First-principles data

| compound | symmetry | system | theory | remark | result |
|---|---|---|---|---|---|
| HgZn3Se4 (mercury zinc selenide) | Pmn21 | substitutional lithium on the mercury site, in the growth environment that most promotes this defect | r²SCAN+rVV10 with HSE06 band edges | - | energy of defect formation with the Fermi level at the gap centre 0.02 eV |
| hexagonal Mn3Ga | - | dilute solid solution of silicon | r2SCAN meta-GGA | it replaces Ga | enthalpy of dissolution per solute atom at saturation 0.55 eV; ΔV on adding the solute -4.6 Å³ per solute atom |
| polar orthorhombic HfO2 | Pca21 | silicon–tantalum complex (Si_Hf–Ta_Hf) | r2SCAN meta-GGA | some electrons of Si_Hf–Ta_Hf(-7) may be the host's own; Si_Hf–Ta_Hf(-7) may not be converged; some electrons of Ta_Hf(-5) may be the host's own; Ta_Hf(-5) may not be converged | pairing energy ((Si_Hf-Ta_Hf)[−7] from Si_Hf[−2] + Ta_Hf[−5], energy released on pairing) -0.81 eV |
| (2-1-15) InSiS3 surface | P-31m | terminated by S (out of In2S6) over 3 S (out of In2S6), Si, In2S3 (out of In2S6), Si, Si, In2S5 (out of In2S6) and Si, from the bulk band edges | r²SCAN+rVV10 | - | ionisation energy 6.93 eV |
| MgSb2F12 | C2 | - | r²SCAN+rVV10 | - | calculated direct gap Eg^dir 5.41 eV; calculated SOC-corrected band gap 5.39 eV |
| Ba-Al compound BaAl2 | Fd-3m | (111) surface, terminated by a half layer of Al over Ba | r2SCAN meta-GGA | - | work function φ 1.57 eV |
| Ba2InGaO5 (barium indium gallium oxide) | Imma | (110) surface, terminated by a half layer of InO over Ba | r2SCAN meta-GGA | - | energy separation of unfilled surface states below the conduction-band bottom 0.54 eV; tensile surface stress τ averaged over in-plane directions -0.1 N/m |
| BaxSr1−xCu2O2 (x = 0.625) | I41/amd | random substitutional alloy | r2SCAN meta-GGA | - | ΔH_mix 2.0 meV per atom; symmetric Margules parameter W 0.042 eV per shared site; density 5.86 g cm⁻³; relative excess volume V^E/V_Vegard 0.0 % |
| Al(OH)2Br·2H2O | C2/c | (100) surface, ending in half a plane of H over half a plane of H and O | r²SCAN+rVV10 | - | shift of the outer H atoms toward the vacuum, relative to the slab midplane -0.03 Å |
| InSiO3 | P-31m | substitutional nitrogen on the oxygen site | r²SCAN with HSE06 band edges | - | (0/−1) thermodynamic transition level above the valence band edge 2.06 eV; (0/−1) thermodynamic transition level below the conduction band edge 2.30 eV |
| (100) tetragonal tungsten bronze Ba3Ta5O15 surface | - | terminated by O (out of TaO2) over TaO (out of TaO2) and Ba | r2SCAN meta-GGA | - | surface formation energy 1.33 J/m² |
| Th2O(PO4)2 | Cmce | substitutional lanthanum on the thorium site | r²SCAN with HSE06 band edges | - | (0/−1) thermodynamic transition level above the valence band edge 1.42 eV; (0/−1) thermodynamic transition level below the conduction band edge 5.53 eV |
| HgIn4P4S | R3m | substitutional nickel on the indium site, Wyck. 3a, frac. coords. 0 0 0.4, most defect-favoring growth limit | r²SCAN+rVV10 with HSE06 band edges | - | energy of defect formation with the Fermi level at the gap centre 2.38 eV |
| AgTaF6 (silver tantalum fluoride) | P42/mcm | (001) surface, terminated by a half layer of Ag over 2 F, from the bulk band edges | HSE06 hybrid DFT | - | ionisation energy 8.52 eV |
| Zr-Ti compound ZrTi | Amm2 | (010) surface, terminated by Zr over Zr and 2 Ti | r2SCAN meta-GGA | - | shift of the outer Zr atoms toward the vacuum, relative to the slab midplane -0.02 Å |
| (11-1) Cs3NpO4(OH)2·3H2O surface | C2/c | terminated by H over 2 Cs, CsO2, O, OH, 2 H, O3H, H, H and O2H | r2SCAN meta-GGA | - | shift of the outer H atoms toward the vacuum, relative to the slab midplane 0.02 Å |